Computed values

With HSE06, we obtain for the (01-13) surface of CdI2-type VI2 (space group P-3m1) (ending in I over V, from the bulk band edges) an electron affinity of 2.28 eV.
With r2SCAN with HSE06 band edges, we obtain for an iridium-site vacancy in Y₃IrO₆ (space group R-3, rhombohedral) (site 3a: 0 0 0) (remark: further charges may be stable) a number of unpaired electrons (q = -2) of 1 and a number of unpaired electrons (q = -3) of 0.00.
With r2SCAN with HSE06 band edges, we obtain for O on As's site in Mg2Si2As3P (space group C2) (site 2a at 0 0.7 0) a number of unpaired electrons (q = +1) of 0.00, a number of unpaired electrons (q = 0) of 1 and a number of unpaired electrons (q = -1) of 0.00.
Calculations on an aluminum-on-carbon antisite in rhombohedral tetraaluminium tricarbide (Wyckoff site 3a, (x, y, z) = (0, 0, 0), atomic chemical potentials minimizing the defect formation energy) with r2SCAN with HSE06 band edges (remark: further charges may be stable) yield a formation energy at the VBM for charge state +2 of 3.11 eV, a formation energy at the VBM for charge state +1 of 3.36 eV, a formation energy at the VBM for charge state 0 of 4.14 eV and a formation energy at the VBM for charge state -1 of 5.28 eV.
Calculations on the fluorine interstitial paired with an arsenic dopant on a nitrogen site in α-gallium mononitride with r2SCAN (remark: As_N–F_i can rearrange into a lower defect) yield a metastable ε(0/1-) − Ev of 0.92 eV.
With r2SCAN+rVV10, we obtain for PaOBr (space group C2/m) a shortest Pa–O distance of 2.29 Å and a shortest Pa–Br distance of 3.07 Å.
With r2SCAN, we obtain for a neutral copper-site vacancy in lanthanum copper oxysulfide (space group P4/nmm, tetragonal) (Cu-rich) a defect formation energy (no ionic relaxation) of 0.33 eV.
Calculations on a neutral Rh vacancy in RhZn (space group Pm-3m) (Rh-rich) with r2SCAN yield a defect formation energy (no ionic relaxation) of 1.25 eV and a ΔM_tot of 0.0 Bohr magnetons.
Calculations on As on Sb's site in half-Heusler VRuSb (space group F-43m) (in the growth that favours it most) with r2SCAN with HSE06 band edges yield a formation energy at the VBM for charge state 0 of 0.33 eV.
Calculations on a tellurium-site vacancy in KNaTe (space group Pnma, orthorhombic) with HSE06 (remark: further charges may be stable) yield an ε(2+/1+) − Ev of 1.18 eV, an Ec − ε(2+/1+) of 1.71 eV, an ε(1+/0) − Ev of 2.07 eV and an Ec − ε(1+/0) of 0.83 eV.
Calculations on a native hafnium interstitial in Hf₃SnO₈ (space group P2, monoclinic) with DD-RSH-CAM yield an ε(4+/2+) − Ev of 3.76 eV and an Ec − ε(4+/2+) of 3.04 eV.
Calculations on O on C's site next to a vacancy of C in 3C-SiC (space group F-43m) with HSE06 yield an association energy ((O_C–V_C)[4+] from O_C[2+] + V_C[2+], > 0 is attractive) of -1.61 eV, an association energy ((O_C–V_C)[3+] from O_C[2+] + V_C[1+], > 0 is attractive) of -0.17 eV, an association energy ((O_C–V_C)[2+] from O_C[2+] + V_C[0], > 0 is attractive) of 1.25 eV, an association energy ((O_C–V_C)[1+] from O_C[1+] + V_C[0], > 0 is attractive) of 1.76 eV and an association energy ((O_C–V_C)[0] from O_C[0] + V_C[0], > 0 is attractive) of 2.16 eV.